Calculated properties

crystal	symmetry	method	remark	ΔH$_{mix}$ relative to AuInSn (Amm2) and AuInSb (Amm2) [meV/atom]
Au$_{2}$In$_{2}$SnSb	Amm2	GGA-PBEsol	doubtful	6.242